Simulation summary

| Compound | Symmetry | Case | Functional | Result |
|---|---|---|---|---|
| KLiMn2Si4O12 | C2/m, monoclinic | T/K = 300 | r2SCAN+U | median group velocity vg of the heat carriers in the direction of maximum thermal conductivity 3.7 km s⁻¹; median τph (heat carriers, highest-κ direction) 1.5 ps |
| Rb2PdI2Br4 | I4/mmm, tetragonal | - | r2SCAN+rVV10 and r2SCAN | peak center of the strongest Raman line 131 1/cm; integrated intensity of the strongest Raman line as a percentage of the total 99; absolute Raman efficiency of the dominant peak 4.5e+06 ×10⁻⁹ per cm per sr; differential Raman cross section per unit volume summed over all lines 4.5e+06 ×10⁻⁹ per cm per sr; average ion-clamped dielectric constant 9.98 |